Task: estimate the r2SCAN result for Cd at the C position (Cd_C) in β-SiC (charge state +4).
Answer: d(Cd–Si) for the 4 closest Si atoms 2.41 Å and force constant k of the Cd–Si stretch (4 nearest Si atoms) 8.8 eV/Å²